PBEsol+SOC run on MnRuNiGa (110) (F-43m), slab thickness = 4.1 Å (remark: doubtful: it includes the strain energy of another functional's geometry) finished: surface energy γ = 2.11 J/m²
DFT-PBEsol run on Y5Cu4Al (101) (P4/mmm), slab thickness = 10.1 Å finished: surface energy γ = 1.54 J/m²
DFT-PBEsol run on Ti5Te4 (I4/m), (101) surface, 13.8 Å film finished: surface energy γ = 1.35 J/m²
DFT-PBEsol run on InGa2P3 (100) (C2), slab thickness = 5.9 Å finished: surface energy γ = 0.85 J/m²
SevenNet-l3i5 (machine-learned potential) run on AgAuSn (110) (F-43m), slab thickness = 11.3 Å finished: surface energy γ = 0.50 J/m²
PET-OMat-S (machine-learned potential) run on half-Heusler ZrNiBi (110), slab thickness = 4.4 Å finished: surface energy γ = 0.88 J/m²
vdW-DF run on cubic HgF2 (110), slab thickness = 3.9 Å finished: surface energy γ = 0.53 J/m²
DFT-HSE06 run on Fr2RbNbTe4 (100) (I-42m), slab thickness = 13.8 Å (remark: doubtful: the cells may differ in a second way, such as a distortion that only some of them made, so their differences needn't come from the stated change) finished: surface energy γ = 0.12 J/m²